Computed values

According to r2SCAN on HSE06 geometries, a nearest-neighbor Vac(Si)–B(Si) pair in c-silicon (charge -1, spin 1, about C3v symmetry, nucleus: Si with 4 Si at 2.36 to 2.37 Å, 3.97 Å from the atom with the most spin, mean of 3 alike) (remark: the isotropic part lacks core polarization) has a Si-29 contact hyperfine constant of -11.7 MHz and a ²⁹Si anisotropic HFCC A_aniso (A∥ = A_iso + 2A_aniso) of -1.66 MHz. According to r2SCAN on HSE06 geometries, Cr on Si's site in 4H-SiC (P63mc) (4H polytype, charge -1, spin 3/2, on the quasi-cubic site of Si, about Cs symmetry, nucleus: Si with 4 C at 1.86 to 1.91 Å, 3.13 Å from the atom with the most spin) (remark: the isotropic part lacks core polarization) has a Si-29 contact hyperfine constant of -14.5 MHz and a ²⁹Si anisotropic HFCC A_aniso (A∥ = A_iso + 2A_aniso) of -0.77 MHz. At the PBEsol on HSE06 geometries level, a nearest-neighbor Mg(Si)–As(Si) pair in alpha-quartz silicon dioxide (charge 0, spin 1/2, about C1 symmetry, nucleus: Si with 4 O at 1.61 to 1.63 Å, 3.77 Å from the atom with the most spin) (remark: HSE06, which gave the structure, may spread the hole too far; the isotropic part lacks core polarization) shows a Si-29 contact hyperfine constant of 14.8 MHz and a ²⁹Si anisotropic HFCC A_aniso (A∥ = A_iso + 2A_aniso) of -1.14 MHz. According to PBEsol on HSE06 geometries, a vacancy of N in β-Si3N4 (P63/m) (charge 0, spin 1/2, on the N site with 3 Si at a mean 1.73 Å, about Cs symmetry, nucleus: Si with 3 N at 1.75 to 1.77 Å, 2.99 Å from the atom with the most spin) (remark: the isotropic part lacks core polarization) has a Si-29 contact hyperfine constant of -86.6 MHz and a ²⁹Si anisotropic HFCC A_aniso (A∥ = A_iso + 2A_aniso) of -9.18 MHz. According to HSE06, a nearest-neighbor H(i)–Vac(O) pair in hafnium orthosilicate (I41/amd, tetragonal) (charge -2, spin 1/2, about C1 symmetry, nucleus: Si with 3 O at 1.70 to 1.72 Å, 2.7 Å from the atom with the most spin) (remark: the isotropic part lacks core polarization) has a Si-29 contact hyperfine constant of 51.3 MHz and a ²⁹Si anisotropic HFCC A_aniso (A∥ = A_iso + 2A_aniso) of -6.69 MHz. At the r2SCAN on HSE06 geometries level, C on N's site next to a vacancy of N in Si2N2O (Cmc21) (charge +3, spin 1/2, about C1 symmetry, nucleus: Si with 1 O at 1.61 Å and 3 N at 1.71 to 1.74 Å, 4.43 Å from the atom with the most spin) (remark: the isotropic part lacks core polarization) shows a Si-29 contact hyperfine constant of -5.37 MHz and a ²⁹Si anisotropic HFCC A_aniso (A∥ = A_iso + 2A_aniso) of -0.68 MHz. At the PBEsol on HSE06 geometries level, a Si(i) center in zinc-blende SiGe (F-43m, cubic) (an ordered alloy, charge +1, spin 1/2, about C1 symmetry, nucleus: Si with 5 Ge at 2.37 to 2.69 Å, 4.88 Å from the atom with the most spin) (remark: this charge is never the stable one; sensitive to the k-mesh; rough, as it's sensitive to the k-mesh; the isotropic part lacks core polarization) shows a Si-29 contact hyperfine constant of -10.1 MHz and a ²⁹Si anisotropic HFCC A_aniso (A∥ = A_iso + 2A_aniso) of -2.94 MHz.